DFT results

MACE-MPA-0 (machine-learned potential) run on CoGe3Ni3Si [Pm, #6], shear strain of +2.25% between the [100] and [010] directions finished: total energy per atom referenced to zero strain = 2.203 meV per atom, shearing stress = 2.384 GPa
MACE-MPA-0 (machine-learned potential) run on Ag2Ni3Sn2 [C2/m, #12], -3.6% isotropic strain within the (001) plane finished: total energy per atom referenced to zero strain = 9.284 meV per atom, average in-plane stress (σxx + σyy)/2 (tensile > 0) = -2.097 GPa
DFT-PBEsol run on GeN8Si5 [Pm, #6], +1% isotropic strain within the (001) plane (remark: doubtful) finished: total energy per atom referenced to zero strain = 2.870 meV per atom
PET-OMat-S (machine-learned potential) run on tetragonal O3SrTi [I4/mcm, #140], -2.4% isotropic strain within the (001) plane finished: total energy per atom referenced to zero strain = 13.78 meV per atom, average in-plane stress (σxx + σyy)/2 (tensile > 0) = -7.684 GPa
PET-OMAD-S (machine-learned potential) run on InN2Tl [Cm, #8], shear strain of +3% between the [001] and [010] directions finished: total energy per atom referenced to zero strain = 1.909 meV per atom, shearing stress = 1.244 GPa
PET-OMAD-S (machine-learned potential) run on HfZrTiN3 [Imm2], -2% biaxial strain in the (001) plane finished: total energy per atom referenced to zero strain = 13.75 meV per atom, average in-plane stress (σxx + σyy)/2 (tensile > 0) = -10.55 GPa
rSCAN run on Fe3LaSi2 [P6/mmm, #191], (0001) plane strained biaxially by +2.4%, remaining dimensions unchanged (remark: doubtful) finished: total energy per atom referenced to zero strain = 12.99 meV per atom
MACE-MPA-0+D3(BJ) (machine-learned potential) run on Mo2Se3Te [P3m1, #156], -1.5% isotropic strain within the (0001) plane finished: total energy per atom referenced to zero strain = 4.964 meV per atom, average in-plane stress (σxx + σyy)/2 (tensile > 0) = -2.574 GPa